DFT results

Task: estimate the DFT (PBE) result for Cu2InGaO4 [P-3m1].
Answer: volume 12.8 Å³ per atom

Q: What does PET-OMat-S+D3(BJ) (machine-learned potential) give for Ga4TeSe3 [P3m1] (+1.6% biaxial strain in the (0001) plane)?
A: The volume is 26.2 Å³ per atom.

Q: What does PET-OMat-S (machine-learned potential) give for Co₂WMoO₈ [P2] (-2.4% uniaxial strain along [100])?
A: The volume is 11.2 Å³ per atom.

Q: What does DFT (LDA) give for IrPt [R3̄m] (+3% biaxial strain in the (10-10) plane)?
A: The volume is 14.7 Å³ per atom.